First-principles data

formula & system & theory & remark & result \\
\hline
clean Ru(0001) & reaction C5H7N2* + H2O → IMe + OH* at a full inhibitor layer of 1,3-dimethylimidazol-2-ylidene (bound by IMe → C5H7N2* + ½ H2; 3.8 per nm²), 1.57 nm² slab cell, gas phase at 10 Pa & transition-state theory on optB88-vdW//r2SCAN+rVV10 & r2SCAN+rVV10 missed its lab check on layers' densities and losses; may be too slow, as its settled product isn't used; with estimated vibrations & log10[k(250 °C)/s⁻¹] for the adsorbed precursor state reacting -1.2 \\
OH-terminated amorphous HfO$_{2}$ (6.7 OH nm⁻²) & reaction O-H* + SiMe2(nOct)(NMe2) → O-SiMe2(nOct)* + HNMe2 (SiMe2(nOct)(NMe2) = (dimethylamino)dimethyl(octyl)silane), 2.39 nm² slab cell, gas phase at 10 Pa & transition-state theory on ωB97M-V//r2SCAN+rVV10 & r2SCAN+rVV10 missed its lab check on sticking probabilities; a lower path may exist; includes a rearrangement of the surface; one patch of a glass that a learned potential made & k$_{B}$ T² d ln k/dT for the reaction from the adsorbed state at 250 °C 1.62 eV; log10[k(250 °C)/s⁻¹] for the adsorbed precursor state reacting -5.5 \\
clean TiN (100) facet & reaction Mo(CO)6 → Mo(CO)5* + CO* at a full inhibitor layer of 1,3-dimethylimidazol-2-ylidene (bound by IMe → C5H7N2* + ½ H2; 3.4 per nm²), 1.78 nm² slab cell, gas phase at 10 Pa & transition-state theory on optB88-vdW//r2SCAN+rVV10 & not checked against measurements; a product has no bond to the surface, and might desorb; an unconfirmed saddle; its electronic state is in doubt; the adsorbed precursor is ionized, so this holds only at about one per cell; the product can fall back, so it assumes a further step that takes 1 s; with estimated vibrations & log10 of the net rate per site in s⁻¹ at 150 °C, for this reaction in the absence of competing ones -5.4; log10 of the net rate per site in s⁻¹ at 250 °C, for this reaction in the absence of competing ones -7.4; log10 of the net rate per site in s⁻¹ at 350 °C, for this reaction in the absence of competing ones -8.7 \\
Cl-terminated α-cristobalite SiO$_{2}$(101) (4.9 Cl/nm²) & reaction MoCl5 → MoCl4(Cl)* + Cl* (in which the surface's Si-Cl bond parts, with what it took from the surface in brackets), 1.63 nm² supercell & HSE06-D3(BJ)//r2SCAN+rVV10 with a ωB97M-V cluster correction & not checked against measurements & energy change of reaction from isolated reactants to adsorbed products -0.52 eV \\
clean W(110) & reaction Hf(NMe2)4 → C8H23HfN4* + H* (by C-H scission; Hf(NMe2)4 = tetrakis(dimethylamido)hafnium) at a full inhibitor layer of diethyl disulfide (bound by Et2S2 → 2 C2H5S*; 2.7 per nm²), less one molecule per cell,, 1.48 nm² supercell & r2SCAN+rVV10 & an unconfirmed saddle & Bader charge on the reacting W atom in the transition state 0.27 e; Bader charge on the reacting C atom in the transition state 0.20 e; Bader charge on the reacting H atom in the transition state -0.21 e \\
amorphous Al2O3 with 7.2 OH per nm², carrying the product of O-H* + MoCp2H2 → O-MoH2(C5H5)* + CpH & reaction MoH2(C5H5)* + H2 → MoH3* + CpH, 1.11 nm² cell, gas at 10 Pa & transition-state theory on r2SCAN+rVV10 & not checked against measurements; one patch of a glass that a learned potential made; the slab has a lower form & Arrhenius activation energy for desorption of the gaseous product at 250 °C 2.41 eV; log10(ν$_{des}$ / s⁻¹) of the gaseous product at 250 °C 18.7; base-10 logarithm of the product desorption rate constant in s⁻¹ at 250 °C -4.5 \\
bare Cu(100) & reaction [C4H9S]* + Ru(EtCp)2 → EtCp* + [C4H9S]Ru(EtCp) (Ru(EtCp)2 = bis(ethylcyclopentadienyl)ruthenium) at a full inhibitor layer of butanethiol (bound by BuSH → C4H9S* + ½ H2; 5.9 per nm²), less one molecule per cell,, 1.01 nm² cell & optB88-vdW//r2SCAN+rVV10 & not checked against measurements; a higher saddle may lie on the way; an inhibitor lifts off the surface, over an unknown barrier; crowded by its periodic images; from a constrained structure, not a true saddle; includes a rearrangement of the surface; the reference layer relaxed to a lower form; the top may be a constrained point on the way into the layer & activation energy from the adsorbed state 3.26 eV \\